First-principles data

the transformation of surface-bound Hf(NH3)Br into surface-bound Hf(HBr)(NH2) on the hafnium/nitrogen-terminated (100) face of HfN was studied in RPBE//rev-vdW-DF2 (remark: the path's real top is probably higher; only an estimate, as no saddle converged; a reactant or product has no intact minimum), where its activation energy from the adsorbed reactant equals 1.76 eV.
Within optB88-vdW//rev-vdW-DF2, the reaction AlCpI* → AlI* + (Cp)* on Al-terminated D023-ZrAl3(110) (remark: the same calculation in rev-vdW-DF2 missed its lab check) is found to have an activation energy from the adsorbed reactant of 0.32 eV.
lithium grain-boundary diffusion along the CSL Σ5 (310)[001] symmetric tilt boundary in face-centred cubic rhodium was studied in r²SCAN (remark: this method missed its lab check; may depend on the cell's width), where its sum of migration energy along [001] and any defect formation energy equals 1.95 eV, its sum of migration energy along [1-30] and any defect formation energy equals 1.54 eV, its change in diffusion activation energy from bulk to boundary (direction of lowest activation energy) equals -1.92 eV and its activation energy of the triple product sδD_gb minus that of bulk diffusion (easiest direction) equals -2.22 eV.
Within PBEsol ΔSCF on HSE06 geometries, a C atom (bonded to 1 C at 1.56 Å and 3 Si at 1.91 to 1.94 Å; 1.7 Å from the defect's centre; 6.3 Å into the 4H-SiC from the interface at the Si face (0001) of 4H-SiC) at a Si vacancy (charge +1; spin moment 1 μB; 5.8 Å into the 4H-SiC from the interface at the Si face (0001) of 4H-SiC) in a stack of SiO2 on the basal planes of 4H-SiC (remark: atoms' shifts narrowly missed their lab check; one small model of the interface; the mean of any spin-split line; atoms move off their sites) is found to have a ΔBE(C 1s) vs. the interior average of defect-free 4H-SiC of 0.99 eV.
An In atom (with a share of the trapped electrons; neighbours O at 2.03, 2.13, 2.13, 2.30 and 2.40 Å; nearest metal In at 2.90 Å; 2.17 Å from the defect) at an O vacancy (charge 0; the missing O was bonded to 4 In; nearest metals In at 2.0 Å, In at 2.1 Å, In at 2.2 Å, In at 2.6 Å and Ga at 3.5 Å) in non-crystalline In–Ga–Zn oxide with [In]:[Ga]:[Zn] = 3:1:2 was studied in r²SCAN ΔSCF (remark: not checked against measurements; a learned potential made the glass; includes a lasting rearrangement of the glass), where its In 3d core-level binding energy shift relative to the In average in the defect-free film equals -0.41 eV.
Within TASK on r²SCAN geometries, ZnTe (F-43m) with I replacing 1.56% of the Te atoms (2.8×10²⁰ cm⁻³) (periodic impurity array (q = 0), undoped r2SCAN+rVV10 latt. params., w/o SOC) (remark: the same calculation in HSE06 missed its lab check; the sampled k-points may miss some valleys) is found to have a Fermi energy EF above the valence-band maximum (VBM) of 2.999 eV, an optical band gap widening of 0.419 eV, an optical (conductivity) effective mass of electrons of 0.257 m0 and a plasma energy Ep without background dielectric screening of 1.22 eV.
An O atom (bonded to 1 In, 1 Ga and 1 Zn; 2.69 Å from the defect) at an O vacancy with one H 2.2 Å away (charge -1; as H on metal; the missing O was bonded to 1 Ga and 2 Zn; the metals nearest to the vacant site are In at 1.6 Å, In at 1.8 Å, Ga at 2.5 Å, Zn at 2.6 Å and Zn at 3.2 Å) in non-crystalline In–Ga–Zn oxide with [In]:[Ga]:[Zn] = 2:1:3 was studied in LAK on r²SCAN geometries (remark: such values missed their lab check; a learned potential made the glass; the structure isn't a minimum in HSE06; metals trap two of the electrons, and in HSE06 such forms are almost never as stable as charge +1; includes a lasting rearrangement of the glass), where its C_Q(¹⁷O) equals 3.39 MHz.
Substitutional Ge on the Si site next to a Cu interstitial (Ge_{Si}–Cu_{i}) in α-quartz silicon(IV) oxide (P3221, trigonal) (energetically preferred configuration in each charge state) was studied in HSEsol (remark: not checked against measurements), where its (+2/+1) charge transition level above the VBM equals 1.52 eV, its pressure coefficient of ε(+2/+1) − EV equals 60 meV/GPa and its d(EC − ET)/dp, +2/+1 level equals 44 meV/GPa.